Calculated properties

With PBE0, we obtain for Al2AuCuTe4 (space group I-4, No. 82) (at 2 GPa) a computed minimum vertical band gap of 2.535 eV. Calculations on C16H12O2S9 (space group P-1) with HSE06+D3(BJ) yield a computed minimum vertical band gap of 1.908 eV and a hole effective mass mh* harmonically averaged over directions of 3.789 m₀. Calculations on InPS2Se2 (space group P1, No. 1) with DFT (PBEsol) yield a Debye temperature from elastic constants of 192.5 K. Calculations on Ni3Ga (space group I4/mmm) (+0.75% uniaxial strain along [110]) with hybrid DFT (HSE06) yield a computed band gap of 0.00 eV. In experiments on unstrained Ni3Ga (Cu3Au type, Pm-3m), the band gap is 0 eV (a metal, no gap).